Simulation summary

When WMoS3Te (P3m1) (+1% biaxial strain in the (0001) plane) is calculated with r²SCAN, the theoretical band gap is 0.40 eV.

When Ag2I3 (R-3c) (at 8 GPa) is calculated with GFN1-xTB (tight binding), the theoretical band gap is 0.00 eV.

We ran r²SCAN on LiMoP2O8 (P3, #143) and found that its theoretical band gap is 0.00 eV.

When KF (Fm-3m) (at 4 GPa) is calculated with r²SCAN, the theoretical band gap is 7.42 eV. In the lab, KF (rock-salt, Fm-3m) at ambient pressure shows a band gap of 11.0 eV (approximate).